Simulation summary

VZr2Se3S3 (P1) by PBEsol+DMFT → calculated electronic band gap 0.00 eV
tetragonal VNi₆Sn (P4/mmm, No. 123) by PET-OMat-S (machine-learned potential) → compression modulus 180 GPa
orthorhombic AlGaSbBi (I2₁2₁2₁, No. 24) by DFT-LDA → transverse elastic wave velocity in the polycrystal 2.208 km s⁻¹, Debye temperature ΘD from the average sound velocity 236.8 K
orthorhombic In₄GaAsSb₄ (Imm2, No. 44), at 6 gigapascals by r2SCAN meta-GGA → maximum first-shell In–neighbour separation r_max 2.730 Å, change in cell volume -9.531 %
monoclinic Mg₂Hf₂AsP₃ (Pm, No. 6), at 3 gigapascals by MACE-MPA-0 (machine-learned potential) → softest optical mode frequency at q = 0 (negative if unstable) 60.16 cm-1
CoFe8 (I4/mmm) by PET-OMat-S (machine-learned potential) → average volume per atom 10.7 Å³/atom
orthorhombic CaMgTe₂ (Cmcm, No. 63) by GGA-PBEsol → reciprocal of the direction-averaged inverse hole effective mass 0.298 mₑ
tetragonal LuOs₂Al₂B (P4/mmm, No. 123) by PET-OMat-S (machine-learned potential) → softest optical mode frequency at q = 0 (negative if unstable) 41.73 cm-1
rhombohedral Mg₂Cd₂HgTe₅ (R3m, No. 160), (0001)-plane biaxial strain: -3.6% by PET-OMat-S (machine-learned potential) → average volume per atom 34.2 Å³/atom
monoclinic CaGeAs₂O₈ (C2/m, No. 12) by GGA-PBEsol (remark: doubtful) → reciprocal of the direction-averaged inverse hole effective mass 1.911 mₑ
orthorhombic MoW₂N₆ (C222, No. 21), at 1.5 gigapascals by r2SCAN meta-GGA → maximum first-shell Mo–neighbour separation r_max 1.830 Å, change in cell volume -1.361 %
rhombohedral CdHg₂Zn₂Se₅ (R3m, No. 160) by r²SCAN+D3(BJ) → average volume per atom 26.1 Å³/atom
rhombohedral YAsO₃ (R3m, No. 160) by SCAN (remark: doubtful) → reciprocal of the direction-averaged inverse hole effective mass 2.311 mₑ
tetragonal SrLa₂O₂F₄ (I4/mmm, No. 139) by r²SCAN+D3(BJ) → average volume per atom 14.7 Å³/atom
rhombohedral LiScAlBiO₆ (R3, No. 146), uniaxial [11̄00] strain of -3% by PET-OMat-S (machine-learned potential) → average volume per atom 11.2 Å³/atom
ceria (CeO₂), uniaxial [001] strain of +0.75% by r2SCAN meta-GGA → energy difference ΔE with respect to the unstrained lattice 0.599 meV atom⁻¹, tension-positive uniaxial stress 2.350 GPa